Simulation summary

With revTPSS, we obtain for GaIr₃Ti₂ [P4/mmm, no. 123] a cell volume per atom of 14.4 Å³ per atom. Calculations on CuGaSn [F4̄3m, no. 216] with PBEsol (remark: without LO-TO splitting) yield a highest Γ-point phonon frequency of 169 cm⁻¹. Calculations on ordered Cd₀.₆Hg₀.₄Se [I4̄m2, no. 119] (uniaxially strained by -2% along [100]) with Stillinger-Weber (force field) yield a cell volume per atom of 27.6 Å³ per atom. With AM05, we obtain for MgGeN2 [P3m1] (remark: without LO-TO splitting) a highest Γ-point phonon frequency of 821 cm⁻¹. With HSE06, we obtain for BiCuSeTe [R3̄m, no. 166] a computed lowest direct bandgap of 0.939 eV. With r²SCAN+rVV10, we obtain for FePt2Cd [P4/mmm] (remark: doubtful: it includes the strain energy of another functional's geometry) a formation energy of -0.37 eV per atom. With PBEsol, we obtain for AlHf₂ [P6̄2m, no. 189] (using the Ti₂Al cell parameters) a minimum optical phonon frequency ω_min at the Γ point (imaginary modes negative) of 109.4 cm⁻¹. With HLE16, we obtain for Be2TeSe [Cmmm] an orientationally averaged electronic relative permittivity εr,∞ of 5.418 and an orientationally averaged refractive index in the long-wavelength limit of 2.328.